According to HSEsol, the (110) surface plane of ordered Sc0.5In0.5N [P4/mmm] (9.1 Å film) has a calculated direct gap Eg,dir of 1.552 eV.